Ag2In2GeS6 (Cc): calculated and measured properties

Density: calculated: GGA-PBEsol 4.747 g/cm³; r²SCAN 4.54 g/cm³; r²SCAN+rVV10 4.67 g/cm³ | experiment: 4.6604 g/cm³ (monoclinic, calculated from X-ray cell, X-ray diffraction); 4.653 g/cm³ (monoclinic, calculated from X-ray cell)
Band gap: calculated: DFT-LDA 0.58 eV; r²SCAN+rVV10 1.29 eV; RPBE 0.99 eV; HSEsol 1.85 eV; r²SCAN 1.38 eV; G0W0 with spin-orbit coupling 2.19 eV; DD-RSH-CAM with spin-orbit coupling 2.54 eV; GGA-PBEsol 0.74 eV; HSE 2.07 eV; DD-r²SCANH with spin-orbit coupling 2.38 eV | experiment: 2.0 eV (optical gap, single crystal, 200 K); 1.96 eV (optical gap, single crystal, 300 K); 2.3 eV (monoclinic)